Simulation summary

Formula; Symmetry; Case; Method; Remark; Result
AlMoF6; R32; -; r2SCAN+U+rVV10; -; mean atomic volume 11.8 Å³ per atom
K₂IrVO₆; Fm-3m; (2 2 1) facet; r2SCAN; perhaps lowered by a distortion; specific surface energy 0.52 J/m^2
LiC₅; C2/m; spin-orbit: if heavy; linear response in r2SCAN; -; electron-phonon coupling parameter λel-ph 0.42
Zn₃BeSi₂O₈; R3; -; r2SCAN, Reuss's bound at 300 K; -; Reuss bulk modulus KR at 300 K (r2SCAN) 142.0 GPa